Computed values

formula	space group	system	theory	remark	result	observed
RuAl (ruthenium monoaluminide)	-	(110)-oriented film, around 8 Å in thickness	r²SCAN	-	work function φ 4.7 eV	-
LiC6	P6/mmm	(10-10) surface, 11.2 Å film	WC	-	work function φ 5.5 eV	-
Ge4Si2Ta3	C2, no. 5	(001) slab, 6.7 Å thick	GGA-PBEsol	-	average nearest-neighbor distance 2.623 Å; slab thickness between the outermost nuclei 4.932 Å; minimum distance between any two atoms 2.577 Å	-
ZrTiO4 (zirconium titanate)	C2, no. 5	(100) slab, 9.7 Å thick	GGA-PBEsol	-	valence band maximum below the vacuum level 7.6 eV	-
CaMgAsBr	Pmm2	neutral Mg vacancy, 32-atom cell	GGA-PBE	-	average outward displacement of the defect's nearest neighbors 0.371 Å; maximum host-atom displacement Δr_max 0.374 Å	-
AsGaInN	P3m1, no. 156	-	SevenNet-0 (machine-learned potential)	-	lowest Γ-point phonon frequency excluding acoustic modes (imaginary reported as negative) 37.52 cm⁻¹	-
Cl2N2SnZr	C2/m, no. 12	2D form, layer count 1	HSE06@PBE	-	calculated E_g (direct) 2.852 eV	-
NbO5V	Cm, no. 8	(010) slab, 7.4 Å thick	GGA-PBEsol	-	valence band maximum below the vacuum level 7.0 eV	-
willemite-II trisilicon tetranitride	-	O_N center, O doping level: 12.5%	GGA-PBEsol	-	a 6.489 Å; average distance from the impurity site to the 3 nearest atoms 1.813 Å; relative change in mean atomic volume 1.458 %	-
HfTiO4 (hafnium titanate)	Pmc2_1, no. 26	(110) slab, 10.7 Å thick	DFT-LDA	doubtful: it includes the strain energy of another functional's geometry	surface energy per unit area 0.6 J m⁻²	-
trigonal Te	P3121	(10-11) surface, 9.5 Å film	GGA-PBE	-	electron affinity (EA) 4.4 eV	Te (P3121): electron affinity 4.6 eV
AlIn2P2Sb	Imm2, no. 44	-	MACE-MPA-0 (machine-learned potential)	without LO-TO splitting	highest phonon wavenumber at q = 0 (without LO–TO splitting) 363 cm⁻¹	-
beta-mercuric sulfide	-	-	GGA-PBEsol	doubtful	ΔE_f -0.2 eV per atom	formation enthalpy -53.6 kJ/mol (metacinnabar, 298 K)
InAlN2	I-42d	(110) surface, 5.0 Å film	PBE+rVV10L	doubtful: it includes the strain energy of another functional's geometry	surface energy per unit area 2.0 J m⁻²	-
TiVTe4	-	Bi substituting for Te (next to 1 Ti and 2 V) in a sheet, 1 in 24	r²SCAN	-	work function φ 4.9 eV	-
AgAl	P-6m2	(11-20) surface, 4.4 Å film	GGA-PBE	doubtful: it includes the strain energy of another functional's geometry	surface energy per unit area 0.9 J m⁻²	-